Relaxed structures from a DFT study of these cases:
- an As dangling bond (backed by one As, one Ga and one In) with added NH2 near the interface of Al2O3 on As-terminated In0.5Ga0.5As(001)
- an As dangling bond (backed by one As, one Ga and one In) near the interface of Al2O3 on As-terminated In0.5Ga0.5As(001)

They can include metastable forms and reference structures, such as a clean host or a free molecule. Learned potentials proposed many of the starting structures, and made any amorphous part.

A periodic cell (Al58As56Ga24H5In24NO81), relaxed in r2SCAN:
249
Lattice="11.849 0 0 0 11.7451 0 -0.5169 -0.4714 31.2563" pbc="T T T"
As 1.01 0.794 0.246
As 7.935 2.105 0.226
As 4.125 4.693 0.201
As 8.173 7.744 0.272
As 10.672 4.825 0.41
H 5.237 5.715 0.396
As 0.661 6.525 0.528
As 3.502 9.341 0.623
As 9.673 9.675 0.767
In 11.812 2.762 1.6
In 5.828 8.717 1.557
Ga 2.682 11.443 1.613
Ga 8.534 0.024 1.702
In 5.717 2.926 1.694
Ga 2.621 5.711 1.903
Ga 9.013 5.906 1.865
In 11.673 8.526 2.097
As 4.13 1.273 3.035
As 10.091 1.373 3.117
As 7.389 4.394 3.124
As 4.203 7.181 3.18
As 7.306 10.155 3.207
As 1.45 4.099 3.319
As 1.431 10.125 3.338
As 10.097 7.162 3.623
Ga 8.702 2.813 4.592
Ga 2.872 2.695 4.695
In 5.722 5.706 4.701
Ga 2.846 8.624 4.698
In 5.698 11.635 4.65
In 11.601 11.611 4.682
In 11.757 5.572 4.847
Ga 8.655 8.725 4.806
As 1.436 1.276 6.148
As 7.341 1.344 6.099
As 4.185 4.186 6.18
As 10.029 4.182 6.206
As 1.477 7.171 6.186
As 7.284 7.204 6.194
As 4.159 10.136 6.164
As 10.057 10.163 6.218
Ga 8.685 -0.106 7.62
In 11.691 2.74 7.638
Ga 2.81 5.683 7.621
Ga 8.683 5.731 7.625
In 11.683 8.639 7.635
Ga 2.779 11.566 7.639
In 5.779 2.753 7.664
In 5.728 8.683 7.682
As 4.154 1.286 9.116
As 10.069 1.303 9.1
As 1.421 4.252 9.088
As 7.338 4.272 9.119
As 4.138 7.155 9.095
As 10.052 7.187 9.1
As 1.424 10.109 9.117
As 7.347 10.169 9.108
Ga 2.788 2.786 10.545
Ga 8.731 2.802 10.539
In 11.666 -0.16 10.572
In 5.762 -0.149 10.625
In 5.711 5.717 10.6
In 11.632 5.687 10.561
Ga 2.775 8.599 10.562
Ga 8.702 8.693 10.572
As 1.392 1.367 12.004
As 7.373 1.394 12.037
As 1.367 7.153 12.022
As 7.312 7.215 12.022
As 4.184 10.033 12.008
As 4.127 4.223 12.074
As 10.081 4.193 12.064
As 10.083 10.145 12.062
Ga 2.795 -0.172 13.315
Ga 8.663 5.7 13.415
Ga 8.767 -0.032 13.493
Ga 2.676 5.655 13.496
In -0.183 8.639 13.526
In -0.161 2.775 13.615
In 5.799 2.829 13.572
In 5.756 8.626 13.613
As 4.139 1.235 14.797
As 1.428 10.24 14.831
As 4.008 7.1 14.947
As 9.97 7.13 14.885
As 7.419 10.263 14.9
As 7.321 4.413 15.065
As 10.13 1.328 15.157
As 1.391 4.236 15.153
Ga 2.851 8.848 16.282
Ga 8.787 8.773 16.325
In 5.627 -0.212 16.374
Ga 2.781 2.508 16.418
Ga 8.7 2.922 16.469
In 11.529 5.777 16.49
In -0.089 -0.244 16.632
In 5.522 5.71 16.59
As 0.757 7.964 17.514
As 6.582 7.971 17.511
H 8.419 0.321 17.74
As 2.122 0.574 17.798
As 7.315 1.361 17.765
As 4.558 3.5 17.767
As 10.643 9.452 17.943
As 4.666 9.597 17.87
As 9.976 4.512 18.241
H 1.083 7.67 18.965
Al 2.997 3.973 19.431
O 9.604 -0.229 19.734
O 1.396 4.684 19.737
O 6.872 5.91 19.818
Al -0.176 3.763 19.852
Al 6.914 7.862 19.903
O -0.008 1.977 19.958
Al 8.627 5.724 19.964
Al 1.568 1.074 20.084
Al 7.462 1.762 20.188
O 6.936 9.636 20.179
O 4.52 0.383 20.304
O 8.767 7.5 20.393
Al 10.398 1.066 20.492
O 9.131 2.35 20.513
O 3.812 5.188 20.545
Al 8.329 10.687 20.511
Al 5.622 10.846 20.611
Al 4.498 2 20.737
O 2.733 2.524 20.655
O 6.101 2.823 20.695
O 7.124 0.186 20.949
Al 5.468 5.767 20.868
Al 2.12 5.869 21.024
O 5.449 7.535 21.077
O 1.139 -0.096 21.289
O 2.627 7.545 21.395
O 11.138 3.885 21.578
O 8.736 4.977 21.595
O 0.376 6.416 21.579
Al 9.845 8.264 21.647
O -0.31 8.916 21.84
O 9.125 9.888 21.874
Al 9.33 3.342 22.006
Al 4.138 8.34 21.997
O 4.726 10.059 22
O 10.494 0.757 22.272
Al 6.176 3.352 22.45
O 6.234 5.153 22.397
Al 1.076 7.872 22.382
Al 0.646 10.423 22.371
O 4.413 2.682 22.482
O 1.979 4.788 22.482
O 7.79 2.57 22.634
Al 0.177 5.015 22.61
Al 2.706 3.218 22.709
Al 7.921 5.923 22.908
O 9.289 7.183 22.978
O 1.924 9.414 23.034
Al 9.728 10.867 23.217
Al 11.408 1.865 23.324
O 1.234 2.447 23.288
Al 4.784 10.997 23.565
O 5.882 0.765 23.739
O 10.093 3.015 23.664
O 4.102 7.738 23.702
O 11.405 10.752 23.818
O 8.461 0.043 24.004
Al 7.463 1.501 24.006
O 3.523 0.536 24.099
O 1.243 7.293 24.073
O 7.089 7.088 24.206
O 6.114 3.168 24.301
O 11.436 5.187 24.296
Al 4.626 1.963 24.417
O 8.31 4.877 24.371
O 6.123 10.024 24.357
O 9.049 9.463 24.52
O 3.219 3.323 24.595
Al 8.805 7.741 24.609
Al 2.579 8.575 24.553
Al 5.394 7.202 24.766
O 3.756 9.988 24.837
Al 9.954 4.311 24.886
O -0.033 1.429 25.006
Al 7.702 10.466 24.951
Al 6.682 4.642 25.095
Al 1.523 2.425 25.188
O 5.123 5.497 25.249
Al 0.84 6.058 25.302
Al -0.133 -0.258 25.392
Al 3.01 -0.274 25.656
O 7.886 1.681 25.802
Al 3.613 4.63 25.793
O 2.504 5.927 25.926
O 1.348 10.768 25.942
O 9.551 6.991 25.953
Al 5.302 9.862 25.977
O 4.928 1.998 26.247
O 0.98 3.74 26.207
O 2.449 1.332 26.26
O 5.322 8.102 26.3
O 2.231 8.46 26.31
O 9.856 3.474 26.436
O 10.31 0.058 26.464
Al 9.516 1.684 26.592
O 7.092 10.261 26.586
O 6.817 4.11 26.743
Al 6.543 2.348 26.755
O 0.314 6.711 26.867
O 4.405 11.137 26.86
Al 10.617 7.536 27.208
O 11.136 9.253 27.249
Al 1.131 9.569 27.337
O 3.497 3.876 27.439
Al 3.487 2.057 27.521
Al 2.147 6.997 27.462
Al 1.098 3.689 27.956
Al 5.21 7.631 28.036
Al 10.603 10.832 27.967
O 3.836 6.542 28.245
Al 9.689 3.726 28.293
Al 6.75 4.855 28.342
Al 7.65 10.049 28.257
O 6.878 2.049 28.422
O 9.366 1.954 28.36
O 6.597 6.595 28.412
O 8.37 8.506 28.446
O 0.437 11.143 28.38
O 1.832 2.15 28.588
O 1.77 8.456 28.65
Al 4.731 11.243 28.628
O 11.351 4.114 28.676
O 1.674 5.317 28.696
O 9.017 11.148 28.679
O 8.453 4.911 28.769
O 10.329 6.732 28.781
O 4.702 9.175 28.759
O 4.432 1.36 28.889
Al 3.61 4.907 28.971
O 6.517 11.207 29.004
Al 8.442 6.861 29.089
Al 7.983 0.837 29.195
O 5.407 4.12 29.204
O 2.958 11.046 29.16
Al 1.544 0.479 29.331
Al -0.103 5.739 29.374
Al 3.059 9.283 29.57
Al 5.647 2.377 29.699
H 9.781 9.19 29.701
N 10.325 9.18 30.557
H 10.911 10.018 30.656

A periodic cell (Al58As56Ga24H5In24NO81), relaxed in r2SCAN:
249
Lattice="11.849 0 0 0 11.7451 0 -0.5169 -0.4714 31.2563" pbc="T T T"
N 11.002 9.54 0.081
As 1.012 0.802 0.242
As 7.911 2.219 0.19
As 4.163 4.652 0.182
As 8.044 7.712 0.244
As 10.586 4.736 0.376
H 5.253 5.69 0.403
As 0.7 6.271 0.464
As 3.441 9.358 0.623
As 9.32 9.644 1.107
Ga 8.35 0.113 1.618
In 11.736 2.714 1.616
In 5.726 8.666 1.605
Ga 2.679 11.473 1.638
In 5.739 2.944 1.728
Ga 8.999 5.935 1.84
In 0.17 8.467 1.785
Ga 2.636 5.564 1.909
As 4.117 1.302 3.04
As 9.995 1.33 3.098
As 7.399 4.425 3.145
As 4.131 7.121 3.189
As 7.209 10.15 3.216
As 1.378 4.053 3.336
As 1.413 10.135 3.327
As 10.206 7.342 3.404
Ga 8.676 2.813 4.593
Ga 2.824 2.681 4.711
In 11.672 5.647 4.75
In 5.702 5.696 4.715
Ga 2.799 8.612 4.7
Ga 8.655 8.728 4.722
In 5.641 11.643 4.671
In 11.527 11.579 4.65
As 1.391 1.234 6.125
As 7.317 1.337 6.096
As 7.306 7.202 6.149
As 4.154 4.173 6.178
As 10.019 4.209 6.163
As 1.431 7.15 6.168
As 4.126 10.116 6.165
As 10.019 10.138 6.208
Ga 8.665 -0.115 7.61
In 11.676 2.752 7.595
Ga 2.78 5.676 7.608
Ga 8.665 5.722 7.607
In 11.657 8.628 7.623
In 5.737 8.67 7.649
Ga 2.741 11.546 7.635
In 5.753 2.743 7.662
As 4.126 1.271 9.104
As 10.057 1.311 9.07
As 1.4 4.242 9.075
As 7.32 4.266 9.106
As 4.129 7.152 9.066
As 10.03 7.177 9.092
As 1.395 10.093 9.115
As 7.33 10.161 9.1
Ga 2.77 2.777 10.534
Ga 8.716 2.795 10.523
Ga 2.765 8.589 10.546
In 5.742 -0.158 10.614
In 11.643 -0.156 10.555
In 5.692 5.712 10.583
In 11.614 5.678 10.55
Ga 8.685 8.684 10.564
As 1.376 1.359 11.996
As 7.359 1.385 12.022
As 1.358 7.142 12.009
As 7.294 7.205 12.013
As 4.168 10.024 12
As 10.069 10.141 12.05
As 4.115 4.214 12.061
As 10.066 4.183 12.055
Ga 2.783 -0.178 13.308
Ga 8.65 5.692 13.405
Ga 8.753 -0.038 13.482
Ga 2.666 5.646 13.487
In -0.191 8.635 13.509
In -0.172 2.768 13.607
In 5.789 2.822 13.561
In 5.743 8.619 13.605
As 4.13 1.229 14.793
As 1.419 10.233 14.825
As 3.998 7.09 14.941
As 9.962 7.124 14.87
As 7.406 10.256 14.892
As 10.121 1.319 15.149
As 1.382 4.227 15.147
As 7.312 4.403 15.059
Ga 2.844 8.84 16.275
Ga 8.778 8.765 16.312
In 5.619 -0.219 16.372
Ga 2.776 2.502 16.417
Ga 8.693 2.913 16.463
In 11.52 5.772 16.478
In -0.095 -0.25 16.627
In 5.518 5.704 16.586
As 0.748 7.957 17.506
As 6.577 7.965 17.51
H 8.419 0.309 17.734
As 2.117 0.569 17.798
As 7.315 1.35 17.766
As 4.554 3.495 17.768
As 10.634 9.444 17.93
As 4.657 9.588 17.865
As 9.977 4.51 18.241
H 1.068 7.659 18.958
Al 3.003 3.98 19.435
O 9.62 -0.228 19.738
O 1.403 4.692 19.744
O 6.878 5.915 19.823
Al -0.169 3.77 19.855
Al 6.92 7.867 19.903
O 0.003 1.984 19.966
Al 8.634 5.728 19.963
Al 1.576 1.077 20.086
Al 7.477 1.762 20.188
O 6.946 9.642 20.177
O 4.537 0.385 20.308
O 8.774 7.503 20.4
Al 10.411 1.067 20.497
O 9.144 2.351 20.517
Al 8.343 10.687 20.512
O 3.821 5.192 20.551
Al 5.641 10.854 20.628
Al 4.513 2.005 20.733
O 2.742 2.527 20.659
O 6.118 2.825 20.697
Al 5.476 5.773 20.874
O 7.144 0.189 20.959
Al 2.129 5.873 21.033
O 5.459 7.541 21.085
O 1.151 -0.092 21.294
O 2.638 7.549 21.407
O 11.147 3.897 21.581
O 8.747 4.981 21.594
O 0.387 6.423 21.594
Al 9.855 8.265 21.654
O -0.3 8.922 21.849
O 9.133 9.888 21.88
Al 9.345 3.347 22.008
Al 4.148 8.348 22.005
O 4.75 10.064 22.017
O 10.506 0.751 22.276
O 6.248 5.157 22.401
Al 1.086 7.879 22.393
Al 0.659 10.429 22.378
O 4.426 2.686 22.479
Al 6.191 3.354 22.451
O 1.986 4.786 22.487
O 7.807 2.575 22.64
Al 0.186 5.018 22.62
Al 2.714 3.214 22.701
Al 7.938 5.926 22.908
O 9.298 7.187 22.989
O 1.94 9.423 23.039
Al 9.742 10.863 23.222
Al 11.42 1.856 23.331
O 1.246 2.437 23.289
Al 4.809 11.005 23.58
O 5.901 0.776 23.732
O 10.112 3.015 23.665
O 4.112 7.747 23.711
O 11.418 10.753 23.829
O 8.486 0.041 24.019
Al 7.487 1.498 24.004
O 3.545 0.539 24.105
O 1.243 7.313 24.09
O 7.099 7.08 24.226
O 6.123 3.182 24.3
O 11.443 5.197 24.307
Al 4.643 1.972 24.412
O 8.329 4.88 24.369
O 6.152 10.047 24.386
O 9.069 9.457 24.531
O 3.229 3.323 24.59
Al 8.819 7.735 24.626
Al 2.593 8.589 24.561
Al 5.401 7.211 24.777
Al 9.966 4.307 24.89
O 3.779 9.994 24.851
O -0.024 1.426 25.015
Al 7.736 10.47 24.984
Al 6.689 4.663 25.082
Al 1.539 2.419 25.184
O 5.121 5.505 25.251
Al 0.831 6.082 25.319
Al -0.124 -0.26 25.407
Al 3.031 -0.269 25.662
O 7.906 1.687 25.798
Al 3.611 4.636 25.782
O 2.499 5.933 25.93
O 1.366 10.771 25.944
O 9.565 7 25.98
Al 5.331 9.876 25.998
O 4.947 2.002 26.241
O 0.997 3.733 26.2
O 2.466 1.333 26.264
O 5.333 8.116 26.307
O 2.244 8.464 26.319
O 9.869 3.475 26.441
O 10.321 0.057 26.489
Al 9.532 1.689 26.597
O 7.133 10.257 26.622
Al 6.563 2.365 26.742
O 6.84 4.126 26.728
O 0.31 6.719 26.902
O 4.429 11.148 26.875
Al 10.606 7.569 27.247
O 11.159 9.27 27.274
Al 1.151 9.579 27.344
O 3.512 3.877 27.427
Al 3.514 2.059 27.515
Al 2.167 7.004 27.466
Al 1.128 3.681 27.943
Al 5.224 7.648 28.041
Al 10.629 10.846 28.002
O 3.856 6.555 28.243
Al 9.706 3.727 28.304
Al 6.778 4.886 28.315
Al 7.71 10.045 28.3
O 9.382 1.955 28.367
O 6.899 2.061 28.406
O 6.623 6.624 28.388
O 8.456 8.506 28.436
O 0.472 11.15 28.388
O 1.858 2.153 28.591
O -0.474 4.126 28.644
Al 4.765 11.261 28.642
O 8.486 4.952 28.74
O 1.712 5.317 28.671
O 1.787 8.466 28.66
O 4.723 9.187 28.776
O 9.066 11.144 28.761
O 4.461 1.377 28.889
O 10.381 6.796 28.86
Al 3.641 4.912 28.953
O 6.557 11.215 29.017
Al 8.45 6.881 29.1
Al 7.995 0.846 29.206
O 5.43 4.155 29.174
O 2.992 11.064 29.18
Al 1.571 0.489 29.34
Al -0.044 5.74 29.316
Al 3.079 9.299 29.579
Al 5.67 2.415 29.685
H 10.444 8.581 30.444
H 10.888 10.012 31.221

A periodic cell (Al58As56Ga24H5In24NO81, charge +1, net moment 1 μB), relaxed in r2SCAN:
249
Lattice="11.849 0 0 0 11.7451 0 -0.5169 -0.4714 31.2563" pbc="T T T"
N 10.832 9.668 0.031
H 11.3 10.595 0.017
As 0.999 0.811 0.246
As 7.924 2.057 0.228
As 4.136 4.652 0.176
As 8.059 7.626 0.234
As 10.62 4.794 0.317
As 0.672 6.416 0.277
H 5.209 5.711 0.393
As 4.015 9.945 0.671
In 11.748 2.782 1.586
In 5.755 2.951 1.66
In 11.771 8.5 1.733
In 5.913 8.55 1.743
Ga 8.492 11.694 1.748
Ga 2.535 5.633 1.782
Ga 9.04 5.896 1.849
Ga 2.635 11.663 1.777
As 4.145 1.405 3.099
As 10.054 1.36 3.085
As 7.397 4.423 3.105
As 4.056 7.162 3.108
As 1.386 10.091 3.226
As 1.371 4.14 3.304
As 7.262 10.185 3.287
As 10.132 7.378 3.417
Ga 8.684 2.831 4.58
In 5.713 5.754 4.645
In 11.598 11.617 4.631
In 5.642 -0.07 4.697
Ga 2.831 2.795 4.714
In 11.685 5.729 4.743
Ga 2.789 8.663 4.677
Ga 8.679 8.793 4.795
As 1.416 1.302 6.103
As 7.33 1.378 6.091
As 10.022 4.263 6.123
As 7.286 7.25 6.133
As 4.174 4.267 6.159
As 1.447 7.207 6.163
As 4.106 10.152 6.152
As 10.077 10.203 6.214
Ga 8.684 -0.069 7.612
In 5.764 2.803 7.647
In 11.669 2.8 7.576
Ga 2.792 5.735 7.616
Ga 8.659 5.759 7.591
In 11.678 8.673 7.646
Ga 2.743 11.601 7.631
In 5.723 8.713 7.651
As 4.139 1.321 9.082
As 10.066 1.359 9.063
As 1.404 4.281 9.054
As 7.326 4.313 9.099
As 4.132 7.197 9.075
As 10.031 7.209 9.072
As 1.408 10.148 9.118
As 7.338 10.199 9.08
Ga 2.773 2.817 10.526
Ga 8.719 2.835 10.523
In 11.617 5.712 10.543
In 5.751 -0.115 10.602
In 11.644 -0.112 10.562
In 5.696 5.75 10.591
Ga 2.77 8.636 10.557
Ga 8.688 8.717 10.557
As 1.384 1.399 11.991
As 7.364 1.419 12.016
As 10.072 4.218 12.049
As 1.358 7.178 11.999
As 7.304 7.239 12.01
As 4.181 10.066 11.994
As 10.07 10.17 12.041
As 4.118 4.244 12.055
Ga 2.788 -0.143 13.307
Ga 8.654 5.721 13.41
Ga 8.752 -0.014 13.482
Ga 2.666 5.676 13.482
In -0.194 8.661 13.513
In -0.171 2.8 13.608
In 5.79 2.848 13.563
In 5.749 8.651 13.606
As 4.134 1.254 14.795
As 1.424 10.259 14.815
As 4.003 7.116 14.93
As 9.966 7.145 14.878
As 7.409 10.281 14.895
As 10.122 1.343 15.142
As 1.384 4.258 15.144
As 7.315 4.426 15.059
Ga 8.777 8.785 16.32
Ga 2.845 8.862 16.269
In 5.614 -0.202 16.377
Ga 2.775 2.53 16.415
Ga 8.695 2.93 16.468
In 11.518 5.788 16.495
In -0.095 -0.23 16.62
In 5.513 5.725 16.584
As 0.753 7.978 17.502
As 6.577 7.976 17.516
H 8.42 0.32 17.728
As 2.114 0.591 17.79
As 7.317 1.361 17.766
As 4.545 3.521 17.77
As 10.638 9.467 17.93
As 4.656 9.599 17.866
As 9.981 4.505 18.252
H 1.087 7.698 18.955
Al 2.991 3.974 19.451
O 9.6 -0.246 19.748
O 1.388 4.68 19.778
O 6.859 5.904 19.838
Al -0.18 3.755 19.887
Al 6.901 7.847 19.915
O -0.007 1.967 19.984
Al 8.617 5.708 19.968
Al 1.568 1.064 20.088
Al 7.472 1.743 20.192
O 6.927 9.618 20.199
O 4.516 0.357 20.319
O 8.764 7.483 20.395
Al 10.4 1.045 20.507
O 9.138 2.334 20.529
Al 8.327 10.665 20.524
O 3.804 5.174 20.578
Al 5.624 10.831 20.645
Al 4.502 1.976 20.745
O 2.738 2.512 20.666
O 6.107 2.798 20.706
Al 5.458 5.755 20.893
O 7.129 0.171 20.962
Al 2.109 5.849 21.071
O 5.433 7.521 21.105
O 1.145 -0.119 21.286
O 2.604 7.524 21.442
O 11.146 3.868 21.621
O 8.73 4.949 21.595
Al 9.843 8.239 21.65
O 0.368 6.384 21.665
O -0.309 8.893 21.848
O 9.122 9.861 21.887
Al 9.338 3.323 22.026
Al 4.117 8.326 22.026
O 4.736 10.037 22.038
O 10.495 0.728 22.288
O 6.234 5.127 22.418
Al 1.054 7.85 22.444
Al 0.657 10.398 22.366
O 4.417 2.648 22.493
Al 6.184 3.319 22.46
O 1.995 4.77 22.53
O 7.802 2.544 22.655
Al 2.712 3.191 22.71
Al 0.194 4.973 22.686
Al 7.922 5.891 22.909
O 9.276 7.154 22.976
O 1.93 9.397 23.06
Al 9.741 10.836 23.222
Al 11.418 1.842 23.33
O 1.242 2.422 23.287
Al 4.807 10.969 23.599
O 5.897 0.74 23.728
O 10.106 2.994 23.691
O 4.073 7.717 23.732
O 11.416 10.708 23.82
O 8.482 -0.007 24.04
Al 7.486 1.45 24.005
O 3.542 0.495 24.128
O 7.086 7.04 24.249
O 1.158 7.348 24.181
O 6.106 3.15 24.309
Al 4.642 1.932 24.415
O 8.308 4.852 24.376
O -0.404 5.168 24.377
O 6.151 10.021 24.413
O 3.22 3.274 24.607
Al 8.828 7.689 24.617
Al 2.563 8.576 24.6
O 9.075 9.411 24.551
Al 5.379 7.18 24.775
Al 9.944 4.292 24.91
O 3.773 9.948 24.883
O 0 1.375 24.995
Al 7.743 10.418 25.014
Al 6.651 4.645 25.07
Al 1.55 2.365 25.194
O 5.072 5.48 25.246
Al -0.105 -0.306 25.384
Al 0.726 6.142 25.431
Al 3.034 -0.315 25.685
O 7.912 1.651 25.8
Al 3.556 4.614 25.778
O 9.668 6.946 25.918
O 2.415 5.893 25.971
Al 5.345 9.833 26.021
O 1.366 10.708 25.962
O 4.965 1.92 26.242
O 2.469 1.277 26.293
O 1.008 3.631 26.253
O 5.313 8.072 26.314
O 2.224 8.406 26.379
O 10.355 0.045 26.478
O 9.853 3.448 26.453
Al 9.542 1.664 26.586
Al 6.569 2.333 26.731
O 6.805 4.1 26.716
O 7.148 10.168 26.655
O 4.432 11.09 26.901
O 0.258 6.661 27.152
O 11.168 9.269 27.32
O 3.575 3.833 27.41
Al 10.327 7.694 27.354
Al 1.152 9.533 27.387
Al 3.548 2.021 27.503
Al 2.205 6.954 27.516
Al 1.132 3.6 27.981
Al 5.231 7.596 28.033
Al 10.679 10.875 27.991
O 8.613 8.367 28.162
Al 9.713 3.685 28.311
Al 6.763 4.832 28.308
O 3.876 6.505 28.265
Al 7.78 9.939 28.342
O 9.41 1.904 28.369
O 6.928 2.048 28.405
O 6.64 6.587 28.369
O 0.516 11.126 28.421
O 1.906 2.113 28.633
O -0.47 4.119 28.621
Al 4.807 11.246 28.644
O 8.463 4.881 28.737
O 1.775 5.226 28.666
O 1.821 8.432 28.742
O 9.106 11.104 28.726
O 4.756 9.121 28.806
O 4.492 1.341 28.891
Al 3.652 4.843 28.945
O 10.284 6.751 28.895
Al -0.016 5.829 28.981
O 6.596 11.181 28.974
Al 8.427 6.788 29.076
Al 8.007 0.794 29.17
O 5.444 4.107 29.21
O 3.032 11.031 29.208
Al 1.618 0.462 29.361
Al 3.127 9.275 29.584
Al 5.706 2.364 29.689
H 10.605 8.687 30.452
As 8.382 9.449 31.207
